When the reaction O-Si(nPr)Cl2* + H → O-SiCl2* + C3H8 (ligand's removal by a hydrogen atom; following O-H* + Si(nPr)Cl3 → O-Si(nPr)Cl2* + HCl; the grafted Si is bonded to one O of the surface) on α-cristobalite SiO2(101) with 4.9 single Si-OH groups per nm² (in-plane supercell area 1.63 nm²) is calculated with transition-state theory on RPBE//r²SCAN+rVV10 (remark: not checked against measurements), the log10 of the rate of crossing the barrier in s⁻¹ (from the gas at 1 Torr, per free site, 100 °C) is -9.0, the log10 of the rate of crossing the barrier in s⁻¹ (from the gas at 1 Torr, per free site, 200 °C) is -5.9, the log10 of the rate of crossing the barrier in s⁻¹ (from the gas at 1 Torr, per free site, 300 °C) is -3.9 and the log10 of the rate of crossing the barrier in s⁻¹ (from the gas at 1 Torr, per free site, 400 °C) is -2.5. We ran transition-state theory on rev-vdW-DF2//r²SCAN+rVV10 on the reaction SiH2Cl2(g) → SiH2Cl* + Cl* (dissociative adsorption; SiH2Cl goes to the Si rest atom and Cl to the Si adatom) at an adatom and the nearest rest atom (bare Si and bare Si) on clean Si(111)-2×2 with adatoms (1.54 nm² cell) (remark: r2SCAN+rVV10 missed its lab check on barriers) and found that its log10 of the rate of crossing the barrier in s⁻¹ (from the gas at 1 Torr, per free site, 400 °C) is 1.7, its log10 of the rate of crossing the barrier in s⁻¹ (from the gas at 1 Torr, per free site, 600 °C) is 1.7, its log10 of the rate of crossing the barrier in s⁻¹ (from the gas at 1 Torr, per free site, 800 °C) is 1.8, its log10 of the rate of crossing the barrier in s⁻¹ (from the gas at 1 Torr, per free site, 1000 °C) is 1.8, its log10 of the rate constant of crossing the barrier in s⁻¹ (from the adsorbed state, 400 °C) is 9.7 and its log10 of the rate constant of crossing the barrier in s⁻¹ (from the adsorbed state, 600 °C) is 10.1. We ran transition-state theory on RPBE//r²SCAN+rVV10 on the reaction SnH4(g) + H* → SnH3* + H2(g) (exchange with a surface group; the two bonds swap partners) at a surface Ge atom on Ge(111) surface covered with adsorbed hydrogen (in-plane supercell area 1.25 nm²) (remark: not checked against measurements) and found that its log10 of the rate of crossing the barrier in s⁻¹ (from the gas at 1 Torr, per free site, 300 °C) is -11.9, its log10 of the rate of crossing the barrier in s⁻¹ (from the gas at 1 Torr, per free site, 400 °C) is -9.6 and its log10 of the rate of crossing the barrier in s⁻¹ (from the gas at 1 Torr, per free site, 500 °C) is -7.8. We ran transition-state theory on HSE06-D3(BJ)//r²SCAN+rVV10 on the reaction Ge2H6(g) → GeH3* + GeH3* (dissociative adsorption; the two halves go to facing atoms of two dimer rows) at whichever two nearby dimer atoms give the lowest path (bare Ge and bare Ge) on bare (2×1) surface of three epitaxial Ge layers on Si(001) (in-plane supercell area 2.36 nm²) (remark: r2SCAN+rVV10 missed its lab check on barriers) and found that its log10 of the rate of crossing the barrier in s⁻¹ (from the gas at 1 Torr, per free site, 400 °C) is 2.1, its log10 of the rate of crossing the barrier in s⁻¹ (from the gas at 1 Torr, per free site, 600 °C) is 2.0, its log10 of the rate of crossing the barrier in s⁻¹ (from the gas at 1 Torr, per free site, 800 °C) is 2.0, its log10 of the rate of crossing the barrier in s⁻¹ (from the gas at 1 Torr, per free site, 1000 °C) is 2.0, its log10 of the rate constant of crossing the barrier in s⁻¹ (from the adsorbed state, 400 °C) is 7.3 and its log10 of the rate constant of crossing the barrier in s⁻¹ (from the adsorbed state, 600 °C) is 8.4. When the etch step CHF3(g) → CHF2 (on 1 Cu) + F (on 3 Cu) (CHF3 breaking its C-F bond) on bare copper (111) facet (0.88 nm² slab cell) is calculated with transition-state theory on rev-vdW-DF2//r²SCAN+rVV10 (remark: not checked against measurements), the log10 of the rate of crossing the barrier in s⁻¹ (from the gas at 1 Torr, per free site, 25 °C) is -23.0, the log10 of the rate of crossing the barrier in s⁻¹ (from the gas at 1 Torr, per free site, 250 °C) is -11.5, the log10 of the rate of crossing the barrier in s⁻¹ (from the gas at 1 Torr, per free site, 600 °C) is -5.1 and the log10 of the rate constant of crossing the barrier in s⁻¹ (from the adsorbed state, 25 °C) is -14.7. When the reaction N-H* + SiCl4 → N-SiCl3* + HCl (first ligand exchange) on β-Si3N4(0001), surface coverage 6.0 NH2 nm⁻² and 6.0 NH nm⁻² (in-plane supercell area 1.50 nm²) is calculated with transition-state theory on RPBE//r²SCAN+rVV10 (remark: r2SCAN+rVV10 missed its lab check on barriers; a lower path may exist), the log10 of the rate of crossing the barrier in s⁻¹ (from the gas at 1 Torr, per free site, 100 °C) is -15.8, the log10 of the rate of crossing the barrier in s⁻¹ (from the gas at 1 Torr, per free site, 200 °C) is -12.4, the log10 of the rate of crossing the barrier in s⁻¹ (from the gas at 1 Torr, per free site, 300 °C) is -10.1 and the log10 of the rate of crossing the barrier in s⁻¹ (from the gas at 1 Torr, per free site, 400 °C) is -8.5.